Within r2SCAN+D3(BJ)-ATM, the (010) surface of CaMg5Ag2 (Immm) (8.7 Å film) (remark: doubtful) is found to have an average DOS within approximately ±0.2 eV of the Fermi level of 0.548 states/eV per atom.
Within DFT (PBEsol), BaNi2Si (R-3m) is found to have an average DOS within approximately ±0.2 eV of the Fermi level of 0.738 states/eV per atom, an avg. Fermi velocity v$_F$ of 4.071 10⁵ m/s, a Voigt–Reuss–Hill shear modulus of 28.72 GPa, a Young's modulus (Voigt–Reuss–Hill average) of 76.72 GPa, a c$_{11}$ of 161.7 GPa and a c$_{12}$ of 61.09 GPa.
Within r2SCAN+SOC, the (100) surface plane of Ti$_2$Pd$_2$In (P4/mbm, no. 127) (7.4 Å thick film) is found to have an average DOS within approximately ±0.2 eV of the Fermi level of 1.035 states/eV per atom.
The (101) surface of Mg2La3Ag (P4/mmm) (11.0 Å film) was studied in DFT-LDA, where its average DOS within approximately ±0.2 eV of the Fermi level equals 1.207 states/eV per atom.
A (10-10)-oriented film of Pd$_2$Ga$_2$Al (thickness ≈ 11 Å, indices referred to the ordered cell, Tl substituted for the outermost Ga) was studied in WC, where its average DOS within approximately ±0.2 eV of the Fermi level equals 0.408 states/eV per atom.
Within HSE06 hybrid DFT, Ca$_3$RhIn$_3$Ge$_2$ (P-62m, no. 189) is found to have an average DOS within approximately ±0.2 eV of the Fermi level of 0.504 states/eV per atom.
Within r2SCAN meta-GGA, the (110) surface plane of PdNiSb (F-43m, no. 216) (4.1 Å thick film) is found to have an average DOS within approximately ±0.2 eV of the Fermi level of 0.666 states/eV per atom.
Within SG4, the (10-10) surface plane of Sc$_3$O (R-3c, no. 167) (8.1 Å thick film) is found to have an average DOS within approximately ±0.2 eV of the Fermi level of 1.248 states/eV per atom.